| crystal | symmetry | case | method | remark | result |
|---|---|---|---|---|---|
| substitutional defect Zn_Ga in an unsupported GaS sheet one monolayer thick | - | - | dielectric-dependent range-separated hybrid r²SCAN | such values missed their lab check | (0/+1) CTL above the VBM 1.25 eV; (0/+1) CTL below the CBM 3.05 eV; ε(+1/0) vs. vacuum -6.09 eV; (−1/0) CTL above the VBM 1.81 eV; (−1/0) CTL below the CBM 2.48 eV; ε(0/-1) vs. vacuum -5.52 eV |
| 4H-silicon carbide | - | (As_{Si}–v_{Si}) defect complex, 4H polytype, charge -1, spin 1, on the quasi-cubic site of Si and the quasi-cubic site of Si, about C1 symmetry, nucleus: As with 4 C at 1.82 to 1.95 Å, part of the defect, 4.88 Å from the atom with the most spin | DD-PBE0 on HSE06 geometries | the isotropic part lacks core polarization | A_iso(⁷⁵As) -0.63 MHz; ⁷⁵As anisotropic HFCC (A∥ − A_iso)/2 0.31 MHz |
| O vacancy near the SiO2/4H-SiC interface on the polar basal-plane faces | - | 5.2 Å into the amorphous SiO2 from interface 1, the Si face, (0001), of 4H-SiC against SiO2, total charge 0, reaction: Si-Si + H2O → Si-OH + H-Si | hybrid DFT (HSE06) | one path at one site in one model; not checked against measurements | energy barrier from the initial state to the transition state 1.23 eV; reverse barrier 3.18 eV; ΔE_rxn -1.95 eV |
| the gas-phase dissociative electron attachment e⁻ + iPrNH2 → NHiPr⁻ + H | - | parent molecule: isopropylamine | CCSD(T)//ωB97X-D3(BJ) | not checked against measurements | 0 K thermochemical threshold energy 3.49 eV |
| non-crystalline SiO2 with 4.1 surface OH groups per square nanometer | - | reaction O-H* + MoO2Cl2 → O-MoO2Cl* + HCl at a full inhibitor layer of butyltrihydroxysilane (bound by Si(nBu)(OH)3 + H* → SiC4H11O2* + H2O; 2.8 per nm²), less one molecule per cell,, 1.45 nm² supercell, gas pressure 10 Pa | transition-state theory on ωB97M-V//r²SCAN+rVV10 | not checked against measurements; one patch of a glass that a learned potential made; the slab has a lower form; with estimated vibrations | Arrhenius activation energy for reaction from the adsorbed state (400 °C) 0.59 eV; log10 of the surface reaction rate constant relative to the adsorbed state, k in s⁻¹, T = 400 °C 8.8; log10 of the backward rate constant (s⁻¹) at 400 °C 9.0; Ea,des of the gaseous product at 400 °C (Arrhenius) 0.42 eV; decadic logarithm of the rate constant for release of the gaseous product from the surface in s⁻¹ at 400 °C 13.1; log10 of the reaction probability per surface collision at 400 °C -1.7 |
| gaseous PH2Et | - | name: ethylphosphine | binary-encounter-Bethe (BEB) theory on Hartree-Fock orbitals with an ωB97M-V threshold | not checked against measurements | ionization rate constant Kiz for Maxwellian electrons at Te = 2 eV 2.8e-16 m³/s; ionization rate constant Kiz for Maxwellian electrons at Te = 3 eV 2.2e-15 m³/s; ionization rate constant Kiz for Maxwellian electrons at Te = 5 eV 1.4e-14 m³/s; ionization rate constant Kiz for Maxwellian electrons at Te = 10 eV 7.1e-14 m³/s |
| HfSi | Pnma | (201) surface, outer planes as cut: Hf/HfSi/Si/Si at depths of 0.0/0.6/1.2/1.5 Å, axes: 6.9 × 3.8 × 5.2 Å | RPBE//rev-vdW-DF2 | not checked against measurements | E_vac − EF 4.11 eV |
| α-alumina | R-3c, No. 167 | C_{Al}, C3-symmetric defect with net charge +1 | HSE06 at r²SCAN's lattice | - | ⟨d(C–O)⟩ over 3 O neighbors of the defect C 1.292 Å |
| zinc-blende BP | F-43m | Cl on P's site, charge +2, no free-carrier scattering, 1e20 defects/cm³, 300 K, relaxation-time approximation | HSE06 (partly with r²SCAN force constants) + T-matrix and Boltzmann transport | the same calculation in r2SCAN missed its lab check on dopants that give free carriers; from a small supercell, whose images affect the defect strongly | 50% accumulation frequency of the lattice thermal conductivity 3.3 THz; MFP at the 50% point of the phonon thermal conductivity accumulation function 430 nm |
| rutile titanium dioxide | - | Al_{Ti}, charge 0, spin 1/2, about C1 symmetry, nucleus: Al with 6 O at 1.87 to 1.95 Å, part of the defect, 1.95 Å from the atom with the most spin | DD-PBE0 on HSE06 geometries | the isotropic part lacks core polarization | ²⁷Al isotropic hyperfine coupling constant -18.0 MHz; ²⁷Al dipolar hyperfine coupling b (A∥ = a_iso + 2b) 1.02 MHz |
| ZrO2 in the tetragonal P42/nmc phase with 6.25% titanium substitution on the cation sublattice | - | epitaxially strained to the (001) plane of the polar phase at -2% biaxial strain, in its own lowest-energy orientation, single Zr30Ti2O64 SQS | r²SCAN+rVV10 | this method missed its lab check | total energy difference with respect to the Pca2_1 ferroelectric film 12.3 meV per formula unit |
| W-substituted SnO2 (P42/mnm, 3.12% of the Sn sublattice, dopant concentration 8.6×10²⁰ cm⁻³) | - | periodic charge-neutral doping, pristine r2SCAN lattice constants, SOC not included | LAK on r²SCAN geometries | not checked against measurements | total spin moment per impurity 1.04 Bohr magnetons; local magnetic moment of W 0.83 Bohr magnetons; magnetization on the sites adjacent to W -0.05 Bohr magnetons |
| the reaction SiF2I* → SiFI* + F* on Si-terminated hexagonal MoSi2(10-11) | - | - | harmonic transition-state theory on r²SCAN+rVV10//rev-vdW-DF2 | the same calculation in rev-vdW-DF2 missed its lab check on barriers | log10(k1/s⁻¹), forward step, T = 200 °C 9.4; log10(k1/s⁻¹), forward step, T = 300 °C 9.9; log10(k1/s⁻¹), forward step, T = 400 °C 10.2 |
| step in which adsorbed CH2CHCH(CH2)O and adsorbed O react to give adsorbed CH2CH(O)CHCH and adsorbed OH on Ir(111) | - | - | harmonic transition-state theory on RPBE//rev-vdW-DF2 | - | lg(kf/s⁻¹) at 200 °C, site-normalised, unit coverages -0.6; lg(kf/s⁻¹) at 300 °C, site-normalised, unit coverages 1.8; lg(kf/s⁻¹) at 400 °C, site-normalised, unit coverages 3.5; lg(k_rev/s⁻¹) at 300 °C, site-normalised, unit coverages 4.0 |
| adsorbate-free Rh(111) | - | O atom (bonded to C and Si, and to Rh of the surface) of intact adsorbed SiMe3(OMe), θ = 1.01 nm⁻² | RPBE ΔSCF on r²SCAN+rVV10 geometries | not checked against measurements | core-level O 1s binding-energy shift (relative to O bonded to C and Si in gaseous SiMe3(OMe), after adding the adsorbate-free surface's work function) -0.33 eV |
| Si (silicon) | - | (Sn_{Si}–v_{Si}) defect complex, spin state with total moment 1 μB for defect charge -1 and 0 μB for defect charge -2 | hybrid DFT (HSE06) | it has rearranged away from the named sites; such values missed their lab check | emission bandwidth at 0 K for electron capture by a center of charge -1 0.09 eV; spectral width of the emission at T = 0 K (h⁺ capture, initial q = -2) 0.08 eV |